Calculated properties

OH-terminated amorphous SiO2 (4.1 OH nm⁻²), band of the symmetric C-H stretch of CH3 bonded to Si (3 modes per cell) at the reacting site after the step O-H* + SiMe3(OEt) → O-SiMe3* + EtOH, cell covering 1.5 square nanometres by rev-vdW-DF2 (remark: one small patch, and a learned potential made the glass; the product may have lower forms) -> avg. bond length (stretching bonds) 1.103 Å
clean Si(111)-2×2 with adatoms, band of the symmetric B-H stretch of BH2 bonded to Si (one mode per cell) at the reacting site after the step BH3(g) → BH2* + H* (at an adatom and the nearest rest atom (bare Si and bare Si)), 1.5 nm² cell by r2SCAN+rVV10 (remark: the product may have lower forms) -> avg. bond length (stretching bonds) 1.195 Å, longitudinal interatomic force constant (Cartesian IFC) of the bond 22.0 eV/Å²
bare β-Si3N4(0001), band of the antisymmetric C-H stretch of CH3 bonded to N (mixed with the symmetric C-H stretch of CH3 bonded to C; the lower in wavenumber of 2 such; 2 modes per cell) at the reacting site after the step Hf(NEtMe)4 → Hf(NEtMe)3* + NEtMe*, 1.5 nm² cell by rev-vdW-DF2 (remark: the product may have lower forms) -> avg. bond length (stretching bonds) 1.108 Å